DFT results

O-vacancy defect with NH added, near the a-HfO2/a-In2O3 heterointerface, 5.4 Å into the a-HfO2 from interface 1 | HISS (remark: one site in one model; a metastable level in HSE06; the passivant doesn't stay bonded at the defect; the defect moves or rebonds away from this site; a nearby site is lower; a lower state of another sort isn't counted; includes a wider rearrangement of the stack; the same calculation in HSE06 missed its lab check) | ε(+2/+1) − E_VBM, a-In2O3 2.44 eV